CdZnCl4 (space group C2/m) by r2SCAN+rVV10 => electron mass within layers 0.36 m_e, electron density of states mass 0.38 m_e, effective density of conduction states at 300 K 5.9e+18 per cm³, distance to the next conduction band 0.75 eV, hole mass 2.2 m_e, hole mass within layers 1.7 m_e
GaSI (space group Pca2$_{1}$) by r2SCAN+rVV10 => electron mass within layers 0.50 m_e, electron density of states mass 0.50 m_e, effective density of conduction states at 300 K 8.8e+18 per cm³, distance to the next conduction band 0.26 eV, hole mass 2.6 m_e, hole mass within layers 1.9 m_e